Computed values

When La substituting for Y in YMn2PN in Cmcm (1 in 6) is calculated with PBEsol+DMFT, the largest persistent d-electron local moment in the paramagnet is 0.956 Bohr magnetons and the largest instantaneous d-shell moment m_inst is 2.194 Bohr magnetons.
We ran DFT-PBEsol on Co4PdPt5Ni2 in P1 and found that its DOS within ~0.4 eV of E_F is 1.161 states/eV per atom, its spin polarization ratio near the Fermi energy is -55.44 %, its largest on-site spin moment is 1.963 Bohr magnetons and its mixing energy relative to Co2Pd3Ni and Co2Pt3Ni in the Cm structure is -6.178 meV per atom.
We ran SevenNet-l3i5 (machine-learned potential) on AlB2(10-11) in P6/mmm (6.1 Å film) and found that its surface energy per unit area is 1.5 J/m2.
When the (100) surface of V2Sn in I4/mmm (6.5 Å film) is calculated with DFT-r2SCAN (remark: doubtful), the DOS within ~0.2 eV of E_F is 0.870 states/eV per atom.
We ran r2SCAN+rVV10 on a neutral vacancy on the Zr sublattice (V_Zr) (site 1 of 4) in Zr7CrN8 in R-3m (48-atom cell) and found that its DOS within ~0.4 eV of E_F is 0.269 states/eV per atom, its spin polarization ratio near the Fermi energy is -9.05 %, its total magnetization of the cell is 7.319 Bohr magnetons and its largest on-site spin moment is 2.405 Bohr magnetons.
We ran r2SCAN+rVV10 on Sc2FeC2(001) in C2/m (10.8 Å film) and found that its total magnetic moment per atom is 0.2 μB/atom.
We ran PET-OMAD-S (machine-learned potential) on a neutral vacancy on the In sublattice (V_In) in Au3Ag2In in P-6m2 (24-atom cell, from the pure elements) and found that its formation enthalpy is 0.1 eV.
When a (010)-cut slab of Fe2P2O7 (about 12 Å thick, with Sn for the outermost Fe) is calculated with PBEsol+DMFT, the largest persistent d-electron local moment in the paramagnet is 3.881 Bohr magnetons and the largest instantaneous d-shell moment m_inst is 3.896 Bohr magnetons.